First-principles data

tetragonal Ti2TaMoRu4 (space group P4/mmm) was studied in DFT-r2SCAN, where its volume equals 14.9 Å³ per atom.